Simulation summary

PBEsol run on YGe2TaO8 [I-4m2] (remark: without LO-TO splitting) finished: highest zone-center phonon = 883 cm-1
PBEsol run on CdSb2 [#98], +1.5% (110) biaxial strain (remark: without LO-TO splitting) finished: highest zone-center phonon = 168 cm-1
PBEsol run on CaCs2H4 [#139] (remark: without LO-TO splitting) finished: highest zone-center phonon = 1067 cm-1
PBEsol run on AlB2N3 [#119] (remark: without LO-TO splitting) finished: highest zone-center phonon = 1105 cm-1
PET-OMat-S (machine-learned potential) run on Cu3In2AlO6 [C2/m] (remark: without LO-TO splitting) finished: highest zone-center phonon = 668 cm-1
r²SCAN run on ordered MgSe0.25Te0.75 [#160], -1.6% (0001) biaxial strain (remark: without LO-TO splitting) finished: highest zone-center phonon = 314 cm-1
MACE-MPA-0 (machine-learned potential) run on Au3Pt2 [#166], +2% (0001) biaxial strain (remark: without LO-TO splitting) finished: highest zone-center phonon = 143 cm-1
PBEsol+D3(BJ) run on ordered In0.75Ga0.25P [#156] (remark: without LO-TO splitting) finished: highest zone-center phonon = 371 cm-1
PET-MAD-S 1.6 (machine-learned potential) run on LiMgNaTe2 [#156] (remark: without LO-TO splitting) finished: highest zone-center phonon = 314 cm-1
PBEsol run on Ge2NiRuSr [#119] (remark: without LO-TO splitting) finished: highest zone-center phonon = 286 cm-1
HSE06 run on ordered Ba0.25Ca0.75Te [#123] (remark: without LO-TO splitting) finished: highest zone-center phonon = 196 cm-1
BEEF-vdW run on CuLi [#221], cell parameters taken from PdLi (remark: without LO-TO splitting) finished: highest zone-center phonon = 297 cm-1